Calculated properties

With r2SCAN+rVV10, we obtain for the band of the rock of CH2 bonded to C and N (mixed with the rock of CH3 bonded to C; rock of CH3 bonded to N; the higher in wavenumber of 2 such; one mode per cell) at the reacting site after the step O-H* + Hf(NEtMe)4 → O-Hf(NEtMe)3* + HNEtMe on amorphous SiO₂ surface carrying 4.1 × 10¹⁴ OH/cm² (1.5 nm² surface cell) (remark: not checked against measurements; one small patch, and a learned potential made the glass; the product may have lower forms) an integrated IR absorption intensity per cell, polarised along the surface normal of 1.4 km/mol.
With PBEsol, we obtain for the band of the bend of OH bonded to Ge (the lower in wavenumber of 2 such; one mode per cell) at the reacting site after the step O-H* + HfCl4 → O-HfCl3* + HCl on Ge(100)-(2×1), with one OH and one H on each dimer, and every OH on the same side of the row (1.3 nm² cell) (remark: not checked against measurements; the product may have lower forms; rough, from few k-points) an integrated IR absorption intensity per cell, summed over both in-plane polarisations of 150 km/mol.
Calculations on the band of the bend of SiH bonded to three Si (6 modes per cell) at the reacting site before the step SiHCl3(g) → SiCl3* + H* (at two bonded surface atoms (bare Si and bare Si)) on Si(110) slab with H atoms on the remaining surface sites (1.3 nm² surface cell) with PBEsol (remark: not checked against measurements; rough, from few k-points) yield an integrated IR absorption intensity per cell, summed over both in-plane polarisations of 1600 km/mol.
With PBEsol, we obtain for the band of the O-H stretch of OH bonded to Hf (3 modes per cell) on hydroxylated m-HfO₂(1̄11) surface (coverages in nm⁻²: terminal OH 2.3, bridging OH 2.3, H₂O 2.3) (1.3 nm² surface cell) (remark: not checked against measurements; rough, from few k-points) an integrated IR absorption intensity per cell, summed over both in-plane polarisations of 28 km/mol.
With PBEsol, we obtain for the band of the C-H stretch of CH2 bonded to C and N (the lower in wavenumber of 2 such; 4 modes per cell) at the reacting site after the step N-H* + Hf(NEtMe)4 → N-Hf(NEtMe)3* + HNEtMe on β-Si₃N₄(0001) surface terminated with 6.0 NH₂ and 6.0 NH per nm² (1.5 nm² surface cell) (remark: not checked against measurements; the product may have lower forms; rough, from few k-points) an integrated IR absorption intensity per cell, summed over both in-plane polarisations of 710 km/mol.
With r2SCAN+rVV10, we obtain for the band of the antisymmetric N-H stretch of weakly hydrogen-bonded NH2 bonded to Al (6 modes per cell) on AlN(0001) with NH₂ and NH₃ coadsorbed in a 3:1 ratio and occupying all top-layer Al sites (1.0 nm² surface cell) (remark: not checked against measurements; the slab has an unscreened polarization field) an integrated IR absorption intensity per cell, polarised along the surface normal of 0.8 km/mol.
Calculations on the band of the bend of OH bonded to two Al (mixed with the bend of OH bonded to two Al and Hf; the lower in wavenumber of 2 such; one mode per cell) at the reacting site after the step O-H* + HfCl4 → O-HfCl3* + HCl on hydroxylated α-Al₂O₃(0001) slab bearing 15.3 bridging OH per square nanometer of surface (1.4 nm² surface cell) with PBEsol (remark: not checked against measurements; the product may have lower forms) yield an integrated IR absorption intensity per cell, polarised along the surface normal of 11 km/mol.